DFT results

According to rev-vdW-DF2, the band of the O-H stretch of OH bonded to B (one mode per cell) at the reacting site before the step B-O-H* + Hf(NMe2)4 → B-O-Hf(NMe2)3* + HNMe2 (earlier: BCl3 binds at O-H and loses Cl as HCl, then H2O replaces the grafted group's Cl with OH, releasing HCl (twice)) on OH-terminated α-cristobalite SiO₂(101) with 4.9 single Si-OH groups per nm² (cell area 1.6 nm²) (remark: such values missed their lab check in r2SCAN+rVV10) has a band position (harmonic approximation) of 3683 cm⁻¹.